With Tersoff (force field), we obtain for C3Si (P-4m2) (+2% biaxial strain in the (001) plane, other dimensions held) an energy difference ΔE with respect to the unstrained lattice of 77.69 meV per atom and an avg. in-plane stress (+ = tension) of 45.15 GPa.

Calculations on tetragonal TiTaAl6 (P4/mmm) with DFT (PBEsol) yield an enthalpy of formation of -0.37 eV per atom.

With r2SCAN meta-GGA, we obtain for InBiGaAlSb4 (Aem2) (-2% biaxial strain in the (100) plane) a computed band gap of 0.00 eV.

With DFT (PBE), we obtain for Ag2H2OTe (Pm) (remark: doubtful: the gap is so narrow that the bands may be crossed or inverted) a computed direct gap E_g,dir of 0.083 eV.

With PBE+D3(BJ), we obtain for beta-GaS ((0001)-plane biaxial strain: +3%) an energy difference ΔE with respect to the unstrained lattice of 15.12 meV per atom and an avg. in-plane stress (+ = tension) of 3.555 GPa.

Calculations on orthorhombic Hf2ZrTaO8 (Pmm2) with SevenNet-0 (machine-learned potential) yield an enthalpy of formation of -3.20 eV per atom.

With DFT (PBEsol), we obtain for AlZrCN (P4/mmm) (+1.5% biaxial strain in the (001) plane) a lattice constant a of 3.171 angstrom, a unit-cell parameter c of 4.481 angstrom, a ρ of 5.316 g/cc, a mean distance to the closest neighbouring atom of 2.240 angstrom, a shortest Al nearest-neighbour distance of 2.240 angstrom and a maximum distance from Al to its first-shell neighbors of 2.242 angstrom.

Calculations on monoclinic Ga2PAs (Pm) ((010)-plane biaxial strain: +2.4%) with HSE06@PBE yield a computed band gap of 1.55 eV. Measurements on unstrained GaP0.5As0.5 (alloy, F-43m) find a band gap of 2.05 eV.

With DFT (PBEsol), we obtain for monoclinic HfTi3Si4 (Pm) ((001)-plane biaxial strain: -4.5%) a N(E) within ~0.2 eV of E_F of 0.335 states/eV per atom.

Calculations on orthorhombic WSSe (Imm2) with PBE+D3(BJ) yield a mean atomic volume of 18.7 Å^3/atom.

With rSCAN, we obtain for monoclinic Fe3NiP4 (Pm) (remark: doubtful: it includes the strain energy of another functional's geometry) an enthalpy of formation of -0.44 eV per atom.

Calculations on tetragonal In2PAs (P-4m2) (uniaxial strain ε = +1% along [001]) with DFT (PBEsol) yield an average transverse strain of -0.332 %.